First-principles data

crystal  space group  case  theory  intragrain lattice thermal conductivity along a for a grain size of 100 nm [W/m-K]  lattice contribution to the thermal conductivity along b within one grain of size 100 nm [W/m-K]  c-axis lattice thermal conductivity of a single 100 nm grain [W/m-K]
FeAs4  C2/m  at 300 K  r2SCAN meta-GGA  14  16  11
Al₂TiBr₈ (aluminum titanium bromide)  Pnnm  absolute temperature 300 K  r2SCAN+U+rVV10  1.1  0.42  0.22